Simulation summary

r²SCAN+rVV10 gives ZrIrSb [Pnma] a formation energy from the elements of -0.7 eV/atom.